Calculated properties

At the MS-PBEl level, a (11-20)-oriented surface of C3Si5 (P3m1, no. 156) (t_film = 4.8 Å) shows an E_vac − E_VBM of 4.53 eV.
According to optB88-vdW, the B(i)⁰ defect in LaMg5Y2 (I4/mmm, no. 139) (40-atom cell, μ_i = μ_i(pure element)) (remark: doubtful: it includes the strain energy of another functional's geometry) has an E_form of 0.08 eV.